First-principles data

[LDA] LaB5C (space group P4mm, no. 99), Si_C, 1-in-4 replacement (remark: doubtful: it includes the strain energy of another functional's geometry): substitutional energy = 1.84 eV
[LDA] MoTaS3Se (space group P3m1), I substituting for Se, 1 in 4 (remark: doubtful: it includes the strain energy of another functional's geometry): substitutional energy = 0.55 eV
[GGA-PBEsol] PdBa2O3 (space group Immm, no. 71), F_O (next to 1 Pd), 1-in-15 replacement: substitutional energy = -1.47 eV
[r²SCAN] InNbTiC (space group P-6m2, no. 187), Cl_C, 1-in-8 replacement (remark: doubtful: it includes the strain energy of another functional's geometry): substitutional energy = 2.85 eV
[PBE+D3(BJ)] ordered ZrS0.5SeTe0.5 (space group P3m1, no. 156), Bi_Te (site 2 of 2), 1-in-8 replacement: substitutional energy = 0.94 eV
[PET-OMat-S (machine-learned potential)] Ti5Zr (space group P-6m2, no. 187), vanadium-on-Zr substitution, 1-in-4 replacement: substitutional energy = 0.28 eV
[LDA] Ag3InO2 (space group R-3m, no. 166), Mg_In, 1-in-4 replacement (remark: doubtful: it includes the strain energy of another functional's geometry): substitutional energy = -1.99 eV
[PBE+D3(BJ)] InGaSSe (space group Cm), Cl substituting for S, 1 in 9 (remark: doubtful): substitutional energy = 0.33 eV
[GGA-PBEsol] SnIn (space group Pm-3m, no. 221), Zn_In, 1-in-16 replacement (remark: doubtful): substitutional energy = 0.41 eV
[PET-OMat-S (machine-learned potential)] KNaMg2F6 (space group P4/mmm), Rb substituting for K, 1 in 4: substitutional energy = 0.22 eV
[GGA-PBEsol] Ru4GeSi3 (space group R3), Mn substituting for Ru (next to 1 Ge, 6 Ru and 6 Si), 1 in 16: substitutional energy = 0.49 eV
[GGA-PBE] WMoGeSi3 (space group P4mm), Pb substituting for Mo, 1 in 4 (remark: doubtful: it includes the strain energy of another functional's geometry): substitutional energy = 7.30 eV